{"formula": "GaAl3PSb3", "sg": "R3m, rhombohedral", "xc": "r2SCAN meta-GGA", "formation energy [eV per atom]": -0.3}
{"formula": "Ti3Ru4Ta", "sg": "Pmmm, orthorhombic", "xc": "DFT-LDA", "remark": "doubtful: it includes the strain energy of another functional's geometry", "formation energy [eV per atom]": -0.6}
{"formula": "Hf4TiS6Se4", "sg": "P3m1, trigonal", "xc": "BEEF-vdW", "formation energy [eV per atom]": -1.5}
{"formula": "TlCd2BO3BrCl", "sg": "R3, rhombohedral", "xc": "HSE06 hybrid DFT", "formation energy [eV per atom]": -1.5}
{"formula": "SrLuAgSe3", "sg": "Cmcm, orthorhombic", "xc": "r2SCAN+D3(BJ)-ATM", "formation energy [eV per atom]": -1.7}
{"formula": "CdBe4S2Se3", "sg": "Imm2, orthorhombic", "xc": "rVV10", "formation energy [eV per atom]": -0.8}
{"formula": "Ba3Sr3B2P2O6", "sg": "P-6m2, hexagonal", "xc": "DFT-LDA", "formation energy [eV per atom]": -2.6}
{"formula": "Ba2AgSb", "sg": "Fm-3m, cubic", "xc": "PET-MAD-S 1.6 (machine-learned potential)", "formation energy [eV per atom]": -0.9}